Computed values

rev-vdW-DF2 run on CoSi(100) slab with one Br atom substituted at the Co site 3.0 Å below its Co/Si-terminated surface (remark: metastable, as a structure with a displaced host atom lies over 1 eV lower) finished: height h of Br above the top atoms of the bare surface = -2.45 angstrom, displacement Δr of Br from its nominal lattice site = 0.75 angstrom, Br–Co nearest-neighbour distance = 2.33 angstrom, Br–Si nearest-neighbour distance = 2.43 angstrom, Bader net atomic charge Q(Br) = -0.54 e, maximum host-atom displacement = 0.92 angstrom
rev-vdW-DF2 run on Br-doped Pd(100) (one substitutional dopant, site 1.9 Å below the surface), Br relaxes off the site (remark: metastable, as the impurity lies over 1 eV lower away from the site) finished: height h of Br above the top atoms of the bare surface = -0.70 angstrom, displacement Δr of Br from its nominal lattice site = 1.23 angstrom, Br–Pd nearest-neighbour distance = 2.46 angstrom, Bader net atomic charge Q(Br) = -0.06 e, maximum host-atom displacement = 0.39 angstrom
rev-vdW-DF2 run on substitutional Br at the Co site 3.8 Å below the Si-terminated CoSi2(111) surface finished: height h of Br above the top atoms of the bare surface = -3.48 angstrom, displacement Δr of Br from its nominal lattice site = 0.29 angstrom, Br–Si nearest-neighbour distance = 2.64 angstrom, Bader net atomic charge Q(Br) = -0.69 e, maximum host-atom displacement = 0.87 angstrom
rev-vdW-DF2 run on Br-doped Ru(10-10) (one substitutional dopant, site 0.7 Å below the surface), Br relaxes off the site finished: height h of Br above the top atoms of the bare surface = 1.08 angstrom, displacement Δr of Br from its nominal lattice site = 1.77 angstrom, Br–Ru nearest-neighbour distance = 2.74 angstrom, Bader net atomic charge Q(Br) = -0.36 e, maximum host-atom displacement = 0.07 angstrom
rev-vdW-DF2 run on Br in place of one Mo atom in the top plane of the Mo(110) surface, Br relaxes off the site finished: height h of Br above the top atoms of the bare surface = 1.62 angstrom, displacement Δr of Br from its nominal lattice site = 1.99 angstrom, Br–Mo nearest-neighbour distance = 2.62 angstrom, Bader net atomic charge Q(Br) = -0.54 e, maximum host-atom displacement = 0.11 angstrom
rev-vdW-DF2 run on Br-doped Ta(110) (one substitutional dopant, site 4.6 Å below the surface) finished: height h of Br above the top atoms of the bare surface = -4.87 angstrom, displacement Δr of Br from its nominal lattice site = 0.32 angstrom, Br–Ta nearest-neighbour distance = 2.70 angstrom, Bader net atomic charge Q(Br) = -0.77 e, maximum host-atom displacement = 0.09 angstrom
rev-vdW-DF2 run on substitutional Br at the Mo site 1.5 Å below the Si-terminated Mo3Si(110) surface, Br relaxes off the site (remark: metastable, as the impurity lies lower away from the site) finished: height h of Br above the top atoms of the bare surface = 0.20 angstrom, displacement Δr of Br from its nominal lattice site = 1.73 angstrom, Br–Si nearest-neighbour distance = 2.55 angstrom, Br–Mo nearest-neighbour distance = 2.85 angstrom, Bader net atomic charge Q(Br) = -0.53 e, maximum host-atom displacement = 0.37 angstrom
rev-vdW-DF2 run on Br-doped Ti(0001) (one substitutional dopant, site 2.2 Å below the surface) (remark: magnetic, but relaxed without spin) finished: height h of Br above the top atoms of the bare surface = -2.46 angstrom, displacement Δr of Br from its nominal lattice site = 0.45 angstrom, Br–Ti nearest-neighbour distance = 2.58 angstrom, Bader net atomic charge Q(Br) = -1.17 e, maximum host-atom displacement = 0.65 angstrom
rev-vdW-DF2 run on one Br atom filling a single Rh vacancy 4.3 Å beneath the Al/Rh-terminated (110) facet of RhAl finished: height h of Br above the top atoms of the bare surface = -3.95 angstrom, displacement Δr of Br from its nominal lattice site = 0.39 angstrom, Br–Al nearest-neighbour distance = 2.61 angstrom, Br–Rh nearest-neighbour distance = 2.75 angstrom, Bader net atomic charge Q(Br) = -0.87 e, maximum host-atom displacement = 0.30 angstrom
rev-vdW-DF2 run on Br in place of one Ni atom in the top plane of the ferromagnetic Ni(111) surface, Br relaxes off the site finished: height h of Br above the top atoms of the bare surface = 1.63 angstrom, displacement Δr of Br from its nominal lattice site = 1.90 angstrom, Br–Ni nearest-neighbour distance = 2.36 angstrom, Bader net atomic charge Q(Br) = -0.35 e, change in the slab's magnetic moment = -0.5 μB, maximum host-atom displacement = 0.04 angstrom
rev-vdW-DF2 run on substitutional Br on one Si site 2.5 Å below the Si-terminated (112) surface of tetragonal MoSi2 finished: height h of Br above the top atoms of the bare surface = -2.38 angstrom, displacement Δr of Br from its nominal lattice site = 0.10 angstrom, Br–Mo nearest-neighbour distance = 2.57 angstrom, Br–Si nearest-neighbour distance = 2.73 angstrom, Bader net atomic charge Q(Br) = -0.51 e, maximum host-atom displacement = 0.46 angstrom
rev-vdW-DF2 run on NiSi(010) slab with one Br atom substituted at the Ni site 5.0 Å below its Ni/Si-terminated surface, axes b < a < c (remark: metastable, as a structure with a displaced host atom lies lower) finished: height h of Br above the top atoms of the bare surface = -4.82 angstrom, displacement Δr of Br from its nominal lattice site = 0.66 angstrom, Br–Ni nearest-neighbour distance = 2.30 angstrom, Br–Si nearest-neighbour distance = 2.50 angstrom, Bader net atomic charge Q(Br) = -0.57 e, maximum host-atom displacement = 0.99 angstrom
rev-vdW-DF2 run on one Br atom filling a single Co vacancy 0.2 Å beneath the Al/Co-terminated (110) facet of CoAl, Br relaxes off the site finished: height h of Br above the top atoms of the bare surface = 1.69 angstrom, displacement Δr of Br from its nominal lattice site = 2.31 angstrom, Br–Co nearest-neighbour distance = 2.43 angstrom, Br–Al nearest-neighbour distance = 2.70 angstrom, Bader net atomic charge Q(Br) = -0.66 e, maximum host-atom displacement = 0.11 angstrom
rev-vdW-DF2 run on substitutional Br at the Zr site 4.6 Å below the Si-terminated ZrSi2(021) surface, axes c < a < b, Br relaxes off the site (remark: a host atom moved far off its site) finished: height h of Br above the top atoms of the bare surface = -3.59 angstrom, displacement Δr of Br from its nominal lattice site = 1.11 angstrom, Br–Si nearest-neighbour distance = 2.55 angstrom, Bader net atomic charge Q(Br) = -0.57 e, maximum host-atom displacement = 1.24 angstrom
rev-vdW-DF2 run on Br replacing one Si atom in the outermost atomic layer of the Si-terminated (112) surface of tetragonal WSi2, Br relaxes off the site finished: height h of Br above the top atoms of the bare surface = 1.15 angstrom, displacement Δr of Br from its nominal lattice site = 1.61 angstrom, Br–W nearest-neighbour distance = 2.58 angstrom, Bader net atomic charge Q(Br) = -0.49 e, maximum host-atom displacement = 0.32 angstrom
rev-vdW-DF2 run on γ-TiAl(110) slab with one Br-for-Al substitution in the top atomic layer of its Al-terminated surface, indices of the four-atom cell finished: height h of Br above the top atoms of the bare surface = 0.31 angstrom, displacement Δr of Br from its nominal lattice site = 0.31 angstrom, Br–Ti nearest-neighbour distance = 2.91 angstrom, Br–Al nearest-neighbour distance = 2.94 angstrom, Bader net atomic charge Q(Br) = -0.75 e, maximum host-atom displacement = 0.14 angstrom